Calculated properties

## amorphous oxide of In and Zn in the atomic ratio 2:1, O atom (bonded to 3 In at 2.08 to 2.16 Å), melt-quench model no. 4, without defects
HSE06 on r²SCAN geometries results
remark: such values missed their lab check; a learned potential made the glass
nuclear quadrupole coupling constant C_Q of ¹⁷O: 5.43 MHz